Calculated properties

AlN, N_{i}-Sc_{Al} pair, charge +1, spin 1, about Cs symmetry, nucleus: Al with 4 N at 1.83 to 1.86 Å, 1.83 Å from the atom with the most spin | DD-PBE0 on HSE06 geometries (remark: the isotropic part lacks core polarization) | ²⁷Al Fermi contact coupling A_iso 13.6 MHz | axial part b of the aluminum-27 hyperfine interaction (A∥ = A_iso + 2b) 4.76 MHz
α-Al2O3 in No. 167, v_{Al}-Hf_{Al} pair, charge -3, spin 1/2, about C1 symmetry, nucleus: Al with 6 O at 1.81 to 2.03 Å, 3.57 Å from the atom with the most spin | DD-PBE0 on HSE06 geometries (remark: the isotropic part lacks core polarization) | ²⁷Al Fermi contact coupling A_iso 23.9 MHz | axial part b of the aluminum-27 hyperfine interaction (A∥ = A_iso + 2b) 1.09 MHz